Calculated properties

Crystal	Symmetry	System	Method	Remark	Result
F on O's site in amorphous In-Zn oxide (In:Zn = 1:2)	-	at an O site originally bonded to In at 2.11 Å, In at 2.13 Å, In at 2.26 Å, In at 2.32 Å	r2SCAN meta-GGA	a learned potential made the glass; not checked against measurements; one site in one model; the ion has left its site, so it's more like an interstitial near a neutral vacancy; includes a lasting rearrangement of the glass	E_CBM - E(-/+) -0.97 eV
reaction Ni(CO)3* → Ni(CO)2* + CO* on Al/Ni-terminated NiAl(110) precovered with 5.3 Al(CH3) per nm²	-	A = 0.94 nm²	harmonic transition-state theory on r²SCAN+rVV10//rev-vdW-DF2	the same calculation in rev-vdW-DF2 missed its lab check on clean surfaces' barriers; the barrier may be too low, as DFT didn't follow the whole path	decadic logarithm of the forward rate coefficient in s⁻¹ at 200 °C 9.6; decadic logarithm of the forward rate coefficient in s⁻¹ at 300 °C 10.2; decadic logarithm of the forward rate coefficient in s⁻¹ at 400 °C 10.7; log10 of the reverse rate coefficient in s⁻¹ per surface site at 300 °C, for unit coverages of the reacting species 3.1
InP (F-43m) with C on 6.25% of the P sites (1.2×10²¹ cm⁻³)	-	periodic array of neutral dopants, at the undoped r2SCAN+rVV10 lattice, no spin-orbit coupling	HSE06 on r²SCAN geometries	not checked against measurements	rms hole–impurity matrix element times supercell volume at momentum transfer 0.76 Å⁻¹, 0.25 eV from the band edge 10 eV Å³
zinc blende GaAs	F-43m	gallium-site beryllium, q = -1, no scattering by free electrons or holes	HSE06 (partly with r²SCAN force constants) + T-matrix and Boltzmann transport	the same calculation in r2SCAN missed its lab check on dopants that give free carriers; the defect's scattering is probably a little low	phonon thermal conductivity at room temperature and a defect density of 1 × 10¹⁷ cm⁻³ 46.2 W/(m·K); lattice thermal conductivity (LTC) with 1 × 10^18 defects/cm^3 at room temperature 46.0 W/(m·K); phonon contribution to the thermal conductivity at room temperature with 1 × 10¹⁹ defects per cm³ 44.4 W/(m·K); k_ph (300 K, defect conc. 1e20 cm⁻³) 35.6 W/(m·K); lattice thermal conductivity (LTC) with 1 × 10^21 defects/cm^3 at room temperature 18.7 W/(m·K)
bixbyite In2O3	Ia-3	Ni on In's site, on the In site with 6 O neighbours at a mean 2.18 Å, net spin 0 μB at charge +1 and 1 μB at charge 0	DD-r²SCAN	-	E(0/+) - E_VBM 1.22 eV; E_CBM - E(0/+) 2.30 eV
a-GaZnO (Ga:Zn = 1:2)	-	O atom (bonded to 2 Ga and 2 Zn; to 2 Ga and 1 Zn without the defect; 3.44 Å from the defect) at interstitial H (charge -1; as a hydroxyl; nearest metals Zn at 2.3 Å, Zn at 2.4 Å, Ga at 2.6 Å, Ga at 2.6 Å and Ga at 2.9 Å)	r2SCAN meta-GGA	not checked against measurements; a learned potential made the glass; metals trap two of the electrons, and in HSE06 such forms are almost never as stable as charge +1; without the cell's charged background, about 0.2 eV higher per unit of positive charge; with the core hole its sign may differ	initial-state O 1s core-level shift (CLS) from the mean O binding energy in the defect-free film 0.14 eV; initial-state O 1s core-level shift (CLS) from the same atom's binding energy in the pristine structure -0.16 eV
antipolar orthorhombic (Pbca) ZrO2 with Nd on 18.8% of the cation sites and compensating vacancies on 4.69% of the O sites	-	stress-free, one quasi-random Zr26Nd6O61 cell	HSE06 on r²SCAN+rVV10 geometries	not checked against measurements	energy difference from the monoclinic phase, E − E_monoclinic 14.8 meV per formula unit
O vacancy near the interface of amorphous HfO2 on one-layer WSe2	-	depth 3.5 Å in a-HfO2 from interface 2, 4-fold Hf-coordinated site, E_F = E_V(1L-WSe2), O2 molecule as reference	HISS	one site in one model; not converged with the cell's size; not checked against measurements	formation energy of the defect with charge q = +1 4.52 eV